Computed values

Task: estimate the DFT (PBE) result for the tetragonal CuScSe₂ (110) surface (I4̄2d) (8.0 Å thick film).
Answer: valence band maximum below the vacuum level 5.80 eV